Calculated properties

rev-vdW-DF2 predicts that the band of the O-H stretch of hydrogen-bonded OH bonded to Si (the higher in wavenumber of 2 such; one mode per cell) at the reacting site after the step O-SiMe3* + SiH(NMe2)3 → O-SiH(NMe2)2* + SiMe3(NMe2) (earlier: SiMe3(NMe2) binds at O-H and loses NMe2 as HNMe2) on α-cristobalite SiO2(101) with 4.9 single silanols per nm² (1.6 nm² cell) (remark: the product may have lower forms) has an average interatomic distance in the bonds that stretch of 0.990 Å.